Simulation summary

[r²SCAN+rVV10] isolated Pt adatom at the A-type step (square microfacet) of Zn(0001) (remark: this method missed its lab check on metal adatoms; one such structure, met by chance): atomic adsorption energy with respect to the isolated atom, once incorporated into or reconstructing the surface = -6.762 eV
[r²SCAN+rVV10] a single Hf adatom at an A step (with a square microfacet) of Ag(111) (remark: this method missed its lab check on metal adatoms; one such structure, met by chance): atomic adsorption energy with respect to the isolated atom, once incorporated into or reconstructing the surface = -5.018 eV
[r²SCAN+rVV10] a single Hf adatom on Cu(110) (remark: this method missed its lab check on metal adatoms; one such structure, met by chance): atomic adsorption energy with respect to the isolated atom, once incorporated into or reconstructing the surface = -6.148 eV
[DFT-PBEsol] isolated W adatom at the A-type step (square microfacet) of Zr(0001) (remark: the same calculation in r2SCAN+rVV10 missed its lab check on metal adatoms; one such structure, met by chance): atomic adsorption energy with respect to the isolated atom, once incorporated into or reconstructing the surface = -8.007 eV
[r²SCAN+rVV10] a single Hf adatom on bare NiSi(010), in the setting Pnma, whose b is the shortest axis (remark: this method missed its lab check on metal adatoms; a lower site may have been missed; the thin slab distorts; the surface is metastable, as it has a lower form; one such structure, met by chance): atomic adsorption energy with respect to the isolated atom, once incorporated into or reconstructing the surface = -7.601 eV
[r²SCAN+rVV10] single Ir atom adsorbed at a close-packed step of Al(100) (remark: this method missed its lab check on metal adatoms; one such structure, met by chance): atomic adsorption energy with respect to the isolated atom, once incorporated into or reconstructing the surface = -9.082 eV